Computed values

compound; space group; system; method; remark; result
WMo3; #123; -; PW91; doubtful; mean Fermi velocity 6.039 10⁵ m/s
ZnO; P42/mnm; -2.25% uniaxial strain along [100]; PET-OMat-S (machine-learned potential); -; lowest optical phonon at the zone centre (negative if imaginary) 51.31 cm⁻¹